First-principles data

crystal, symmetry, case, method, result
BaMg2LaCo, P4/mmm, "neutral La-on-Mg antisite, 30-atom cell", PBEsol, mean density of states in a window of roughly ±0.4 eV centred on EF 0.791 states/eV per atom
L10 CoPt, P4/mmm, "Be substituting for Pt, 1 in 16", r2SCAN, mean density of states in a window of roughly ±0.4 eV centred on EF 0.802 states/eV per atom; electron spin polarization in an energy window around EF -64.57 %; total magnetic moment per cell 38.48 Bohr magnetons; maximum atom-resolved spin moment 2.179 Bohr magnetons
trigonal Co₇Ag₅Cu₂, #156, "cadmium-for-copper substitution (site 2 of 2), 16.7% Cd", PBEsol, mean density of states in a window of roughly ±0.4 eV centred on EF 0.753 states/eV per atom; electron spin polarization in an energy window around EF -56.63 %; total magnetic moment per cell 35.11 Bohr magnetons; maximum atom-resolved spin moment 1.770 Bohr magnetons
ZrPt2S2Se4, P3m1, "As substituting for S (next to 3 Pt), 12.5% As", HSE06+D3(BJ), mean density of states in a window of roughly ±0.4 eV centred on EF 0.091 states/eV per atom
orthorhombic La₃Pd₂Pt₂Ga₄, #71, -, PBEsol, mean density of states in a window of roughly ±0.4 eV centred on EF 0.706 states/eV per atom; shear modulus (VRH average) 25.97 GPa; Hill-averaged Young's modulus 71.69 GPa; frequency of the highest optical mode at Γ in the computed cell 219.6 1/cm; ΔE_mix vs. Immm La₃Pd₄Ga₄ and Immm La₃Pt₄Ga₄ -25.12 meV per atom; ν_VRH 0.381
orthorhombic Zr₃C₂, #71, -, PBEsol, mean density of states in a window of roughly ±0.4 eV centred on EF 0.484 states/eV per atom; shear modulus (VRH average) 112.2 GPa; Hill-averaged Young's modulus 275.6 GPa; ν_VRH 0.228; aggregate compressional wave velocity VP 7.019 km s⁻¹; shear sound speed (polycrystalline) 4.167 km s⁻¹
cubic InNiGe, #216, "neutral antisite nickel on the germanium sublattice, 24-atom cell", r2SCAN, mean density of states in a window of roughly ±0.4 eV centred on EF 0.480 states/eV per atom
G-phase Ti₆Ni₇Al₁₆, -, "neutral titanium vacancy defect, 29-atom cell", HSE12, mean density of states in a window of roughly ±0.4 eV centred on EF 0.285 states/eV per atom